First-principles data

LuTlS2 (R-3m) / GAM / calculated E_gap 1.5 eV
AgTlO2 (10-10) (R-3m), 9.9 Å thick film / DFT-LDA / DOS within ~0.2 eV of EF 0.686 states/eV per atom
CuSO4, Cl substituting for O (1-fold site) in a sheet, 1 in 16 / HSE06 hybrid DFT (remark: not the ground state; doubtful) / electron affinity (EA) 5.6 eV
TiTaCN (R3m), B substituting for C, 1 in 7 / DFT (PBEsol) / DOS within ~0.4 eV of EF 0.323 states/eV per atom
Au5Ag4Zn4 (P-1), neutral point defect V(Zn), 26-atom supercell, referenced to the pure elements / r2SCAN meta-GGA / defect formation enthalpy ΔHf 0.7 eV
ordered AlP0.75As0.25 (P-4m2), point defect Sn(Al) (next to 4 P), substitution level 1/16 / HSE06 hybrid DFT / calculated widest gap in the density of states around EF 2.015 eV / calculated gap between the highest occupied and lowest unoccupied levels 0.000 eV
TiW3 (010) (Immm), 6.6 Å thick film / HSE06 hybrid DFT / DOS within ~0.2 eV of EF 0.834 states/eV per atom
Sc2BiSbTe6 (Pm), 2D form, 1L nanosheet / PET-OMat-S+D3(BJ) (machine-learned potential) / cleaving energy 0.5 J/m2
LaRu2NiGa4 (10-10) (R-3m), 3.6 Å thick film / DFT (PBEsol) / DOS within ~0.2 eV of EF 0.522 states/eV per atom
CoSn4 (001) (I41/acd), 17.3 Å thick film / r2SCAN+rVV10 / surface energy per unit area 0.8 J/m2
ordered Ga0.875Al0.125As (Cm), neutral point defect As(Ga) (site 3 of 7), supercell of 48 atoms / DFT (PBEsol) / avg. 1NN radial relaxation around the defect (+ outward, − inward) 0.128 angstrom / largest displacement magnitude among host-lattice atoms 0.145 angstrom
TaCo4Ag (F-43m), neutral point defect V(Ta), supercell of 24 atoms / r2SCAN-L / DOS within ~0.4 eV of EF 1.124 states/eV per atom / DOS spin polarization near EF -58.69 % / total magnetization of the cell 20.11 μ_B / maximum local spin moment 1.433 μ_B
LuY2Fe9 (R-3m) / r2SCAN meta-GGA / lattice parameter a 5.156 angstrom / c-axis lattice parameter 24.29 angstrom / density ρ 7.621 g/cc / mean distance to the closest neighbouring atom 2.584 angstrom / mean interatomic distance between iron and its 6 nearest neighbouring atoms 2.515 angstrom
Sr2MgS3 (10-10) (P-3m1), 14.0 Å thick film / PBEsol+D3(BJ) / ionization energy 4.4 eV
Cu2HgGeSe2Te2 (C2), As substituting for Te, 1 in 8 / BEEF-vdW / DOS within ~0.4 eV of EF 0.305 states/eV per atom
Ti3VAl2C2 (P-3m1), point defect Ta(Ti) (site 3 of 3), 5.56% Ta doping / mBEEF / DOS within ~0.4 eV of EF 0.421 states/eV per atom